DFT results

Within r2SCAN, Sr2RhIr3Ge4 [P-4m2] is found to have a real part ε1 of the complex permittivity for 633 nm light of -5.5 and an ε2 at 633 nm of 14.
PrV2Al20 [Fd-3m] was studied in r2SCAN, where its interband ε2 at 3 eV equals 20 and its interband ε2 at 5 eV equals 8.1.
GeAt2 [R-3m] was studied in r²SCAN+rVV10, where its hole eff. mass (ab plane) equals 1.0 mₑ and its hole effective mass along c equals 0.82 mₑ.
Within r²SCAN+U, LaCu3Mn4O12 [Im-3] is found to have an average QTAIM charge of La of 2.13 e, an average QTAIM charge of Cu of 1.23 e, an average QTAIM charge of Mn of 1.97 e and an average QTAIM charge of O of -1.14 e.